We ran AM05 on Cs3BrCl2 (Cmcm, No. 63) (remark: doubtful: it includes the strain energy of another functional's geometry) and found that its alloy formation enthalpy from the P63/mmc parent compounds CsCl and CsBr is 3.376 meV per atom.

When Cs3Br2Cl (Cmcm, No. 63) is calculated with mBEEF, the alloy formation enthalpy from the P63/mmc parent compounds CsCl and CsBr is 3.363 meV per atom.